First-principles data

Q: What does DD-PBE0 on HSE06 geometries give for N_{B} in cubic BN (charge -1, spin 1/2, about Cs symmetry, nucleus: B with 4 N at 1.55 to 1.61 Å, 3.11 Å from the atom with the most spin, mean of 2 alike)?
A: The isotropic ¹¹B hyperfine coupling a is 4.15 MHz, the axial ¹¹B hyperfine coupling b (A∥ = a + 2b) is 1.36 MHz, the quadrupole coupling eQVzz/h of ¹¹B is 0.51 MHz and the net spin on the atom (in its Voronoi cell) is 0.003 electrons.